First-principles data

compound; symmetry; case; method; remark; result; lab value
TiRhCuGa; F-43m, no. 216; -; DFT (PBEsol); -; "electronic density of states near the Fermi level (within about 0.2 eV) 0.806 states/eV per atom; average Fermi velocity 2.805 10⁵ m/s"; -
Heusler TaRu2Al; -; -; SOGGA11; -; electronic density of states near the Fermi level (within about 0.2 eV) 0.020 states/eV per atom; -
YRu2GeSi; I4mm; +3% biaxial strain in the (001) plane, other dimensions held; HSE06 hybrid DFT; doubtful: the average over energy may be far from the value at the Fermi level itself, and can even change the other way; electronic density of states near the Fermi level (within about 0.2 eV) 0.354 states/eV per atom; -
VPt3; Pm-3m, no. 221; uniaxial strain ∥ [001]: +3%, transverse dimensions constant; HSE06 hybrid DFT; -; "electronic density of states near the Fermi level (within about 0.2 eV) 0.458 states/eV per atom; spin polarization ratio near the Fermi energy 52.21 %; highest spin moment of any atom 1.963 Bohr magnetons; E(ε) − E(0) 14.56 meV/atom; σ (uniaxial, tension positive) 10.34 GPa"; unstrained VPt3 (phase not stated): ordered moment = 1 μB (for V, 1.7 K, atomically ordered)
RuPd2NiGe2; P-4m2; +1.5% uniaxial strain along [001], other dimensions held; SOGGA; -; "electronic density of states near the Fermi level (within about 0.2 eV) 0.796 states/eV per atom; E(ε) − E(0) 2.900 meV/atom; σ (uniaxial, tension positive) 4.479 GPa"; -
BaPt2Cd; R-3m; -; r2SCAN meta-GGA; -; "electronic density of states near the Fermi level (within about 0.2 eV) 0.444 states/eV per atom; average Fermi velocity 6.652 10⁵ m/s"; -
CdGa3; P4/mmm, no. 123; constrained to the MgGa3 lattice; TM; -; "electronic density of states near the Fermi level (within about 0.2 eV) 0.328 states/eV per atom; average Fermi velocity 14.11 10⁵ m/s"; -
Ti4CSb2N; P-3m1, no. 164; -; DFT-LDA; -; electronic density of states near the Fermi level (within about 0.2 eV) 0.597 states/eV per atom; -
In4Sn; C2/m, no. 12; -0.75% (001) biaxial strain; AM05; -; "electronic density of states near the Fermi level (within about 0.2 eV) 0.429 states/eV per atom; E(ε) − E(0) 0.911 meV/atom; mean in-plane stress (negative in compression) -0.791 GPa"; -
molybdenum diarsenide; C2/m, no. 12; under an applied pressure of 5 GPa; DFT (PBEsol); -; "electronic density of states near the Fermi level (within about 0.2 eV) 0.327 states/eV per atom; shear modulus (VRH average) 103.1 GPa; Hill-averaged Young's modulus 259.7 GPa; νH 0.259; polycrystalline longitudinal sound velocity 6.128 km s⁻¹; vt (polycrystal) 3.495 km s⁻¹"; -
YCuSi; P-62m, no. 189; -; HSE06 hybrid DFT; -; electronic density of states near the Fermi level (within about 0.2 eV) 0.098 states/eV per atom; -
Sn2SeTe; Pmmn, no. 59; constrained to the Pb2SeTe lattice; SCAN; -; electronic density of states near the Fermi level (within about 0.2 eV) 0.075 states/eV per atom; -
Sc2PBi; P63/mmc; +1.5% biaxial strain in the (11-20) plane, other dimensions held; r2SCAN meta-GGA; -; "electronic density of states near the Fermi level (within about 0.2 eV) 0.446 states/eV per atom; E(ε) − E(0) 5.961 meV/atom; mean in-plane stress (negative in compression) 2.690 GPa"; -
KCu4P3; R-3m; -; DFT (PBEsol); -; "electronic density of states near the Fermi level (within about 0.2 eV) 0.447 states/eV per atom; shear modulus (VRH average) 29.55 GPa; Hill-averaged Young's modulus 77.73 GPa; single-crystal elastic constant C11 120.8 GPa; single-crystal elastic constant C12 65.23 GPa; single-crystal elastic constant C13 37.35 GPa"; -
Rh2ZnAl; Fm-3m, no. 225; -; r2SCAN meta-GGA; -; "electronic density of states near the Fermi level (within about 0.2 eV) 0.260 states/eV per atom; average Fermi velocity 8.419 10⁵ m/s; directionally averaged bare plasma frequency 6.189 eV; directionally averaged resistivity–mean free path product 11.46 10⁻¹⁶ Ω m²"; -
Pt2Cu5Ni; I4/mmm, no. 139; under biaxial strain of +2% in the (100) plane, other dimensions fixed; DFT (PBEsol); doubtful: the average over energy may be far from the value at the Fermi level itself, and can even change the other way; electronic density of states near the Fermi level (within about 0.2 eV) 0.794 states/eV per atom; -
Mn3Rh; Pm-3m, no. 221; -; optB88-vdW; -; "electronic density of states near the Fermi level (within about 0.2 eV) 1.574 states/eV per atom; average Fermi velocity 3.052 10⁵ m/s"; -
PtCu2Zn3; P4/mmm, no. 123; constrained to the PtAu2Zn3 lattice; DFT (PBEsol); -; electronic density of states near the Fermi level (within about 0.2 eV) 0.281 states/eV per atom; -
Nb2S; P4/nmm, no. 129; -; rVV10; -; electronic density of states near the Fermi level (within about 0.2 eV) 0.698 states/eV per atom; -
TiMoSSe3; P3m1; +1.6% biaxial strain in the (0001) plane; rVV10; -; "electronic density of states near the Fermi level (within about 0.2 eV) 0.459 states/eV per atom; E(ε) − E(0) 6.103 meV/atom; mean in-plane stress (negative in compression) 2.725 GPa"; -
Pt2Au; Immm, no. 71; -; HSE12s; -; "electronic density of states near the Fermi level (within about 0.2 eV) 0.899 states/eV per atom; average Fermi velocity 4.710 10⁵ m/s"; -
WPd2Ag; P4/mmm, no. 123; +1.5% (001) biaxial strain; DFT (PBEsol); -; "electronic density of states near the Fermi level (within about 0.2 eV) 0.446 states/eV per atom; average Fermi velocity 5.647 10⁵ m/s; E(ε) − E(0) 6.469 meV/atom; mean in-plane stress (negative in compression) 4.428 GPa"; -
L12 NiPt3; Pm-3m, no. 221; -; DFT (PBEsol); -; "electronic density of states near the Fermi level (within about 0.2 eV) 1.590 states/eV per atom; average Fermi velocity 3.104 10⁵ m/s; spin polarization ratio near the Fermi energy -39.47 %; highest spin moment of any atom 0.608 Bohr magnetons"; -
Mg2ZnTe3; P-3m1, no. 164; -; SCAN+rVV10; -; electronic density of states near the Fermi level (within about 0.2 eV) 0.158 states/eV per atom; -
Y3AlN; Pm-3m, no. 221; -0.8% (111) biaxial strain; DFT (PBEsol); -; "electronic density of states near the Fermi level (within about 0.2 eV) 0.376 states/eV per atom; directionally averaged bare plasma frequency 3.250 eV; ħω_p,ab 3.255 eV; c-axis Drude plasma frequency 3.241 eV; directionally averaged resistivity–mean free path product 22.03 10⁻¹⁶ Ω m²; resistivity–mean free path product in the basal plane 22.02 10⁻¹⁶ Ω m²"; -
Hf3Se4Te2; P-3m1; -; LDA (VWN); -; electronic density of states near the Fermi level (within about 0.2 eV) 0.210 states/eV per atom; -
BaCu2; P6/mmm, no. 191; -; MS-B86bl; -; "electronic density of states near the Fermi level (within about 0.2 eV) 0.421 states/eV per atom; average Fermi velocity 5.564 10⁵ m/s"; -
VPtGa2; P4/mmm, no. 123; -; DFT-LDA; -; "electronic density of states near the Fermi level (within about 0.2 eV) 0.638 states/eV per atom; average Fermi velocity 3.515 10⁵ m/s"; -
TiTa; P21/m, no. 11; -; DFT-LDA; -; "electronic density of states near the Fermi level (within about 0.2 eV) 1.471 states/eV per atom; average Fermi velocity 2.745 10⁵ m/s"; -
SiSn; Cm, no. 8; -; HSE06 hybrid DFT; -; electronic density of states near the Fermi level (within about 0.2 eV) 0.359 states/eV per atom; -
Mg6IrAg2; P-3m1, no. 164; -; AM05; -; electronic density of states near the Fermi level (within about 0.2 eV) 0.373 states/eV per atom; -
RhTeS2; C2/m, no. 12; +2.4% (001) biaxial strain; r2SCAN+SOC; -; "electronic density of states near the Fermi level (within about 0.2 eV) 0.321 states/eV per atom; average Fermi velocity 5.544 10⁵ m/s; E(ε) − E(0) 13.04 meV/atom; mean in-plane stress (negative in compression) 3.928 GPa"; -